First-principles data

r²SCAN+rVV10 gives P-3m1 MgI2(0001) on R-3 SbI3(0001) a work of separation of 0.196 J/m², a shortest distance across of 4.23 Å and an interface dipole of -0.0318 eV. r²SCAN+rVV10 predicts that cubic cadmium fluoride (110) deposited on tetragonal tin dioxide (110), fit 3 has a work of separation of 1.46 J/m², a shortest distance across of 2.03 Å and an interface dipole of -2.52 eV.